Calculated properties

Within DFT (r2SCAN), the Zn<sub>Si</sub> defect in NiSi (nickel monosilicide) [No. 62] (rich conditions defined by equilibrium with the elemental solids or by vacancy formation energies falling to zero, other intermetallic or compound phases disregarded) (remark: not checked against measurements) is found to have a dissolution energy of Zn from bulk Zn (Ni-rich) of -0.49 eV and a dissolution energy of Zn from bulk Zn (Si-rich) of 0.46 eV.
Within ωB97X-D3(BJ), the HfF<sub>4</sub> + H → HfF<sub>3</sub> + HF abstraction transition state in the gas phase (doublet pathway) is found to have an imaginary frequency ν‡ (absolute value) of 549 cm-1, a r(Hf–H) for the extra bond linking the two reactants of 2.13 Å, a Mayer bond order (MBO) of the additional Hf–H bond linking the reactants of 0.53, a sum of Hirshfeld charges on the atoms of the first reactant of -0.10 e and an integrated spin density on the atoms of reactant 1 of 0.76.
Within DFT (r2SCAN), Al substituting for Si at the coincidence interface of B20 CoSi(001) with Ti-terminated TiN(111) (1 solute per 1.15 nm², 6:15 surface unit cell match, twist angle 0°, TiN strain 1.5% and -2.4%) (remark: not checked against measurements; an idealized interface, with no sites tried inside the TiN; the host has moments that may be an artifact; the interface was relaxed in a higher electronic state) is found to have a lowest segregation energy, referenced to a substitutional site in bulk CoSi (negative values favour segregation) of -0.20 eV.
Within r2SCAN+rVV10, the band of the Hf-O stretch of OH bonded to Hf (the 3rd highest in wavenumber of 3 such; 2 modes per cell) at the reacting site before the step Hf-O-H* + ZrCl4 → Hf-O-ZrCl3* + HCl (earlier: HfCl4 binds at O-H and loses Cl as HCl, then H2O replaces the grafted group's Cl with OH, releasing HCl (three times)) on (101) surface of α-cristobalite SiO<sub>2</sub> with 4.9 Q³ silanols/nm² (1.6 nm² supercell) (remark: not checked against measurements) is found to have an infrared band strength per cell for out-of-plane polarisation of 14 km/mol.